Calculated properties

monoclinic AlNaSe2 in C2/c by DFT-r2SCAN => a-axis hole effective mass 1.2 m0, hole effective mass along b 1.3 m0, out-of-plane hole effective mass (⊥ ab) 48 m0
monoclinic TmNaGe2O6 in C2/c by DFT-r2SCAN => mh* (24° from c) 4.2 m0, hole effective mass along b 5.4 m0, hole effective mass mh* at 9° to the [101] axis 19 m0
triclinic ReH6Cl12 in P-1 by r²SCAN+rVV10 => hole effective mass mh* at 2° from [100] 2.4 m0, mh* (8° from c) 4.5 m0
tetragonal Cu3TmBa2O6 in P4/mmm by DFT-r2SCAN => ab-plane hole mass 2.1 m0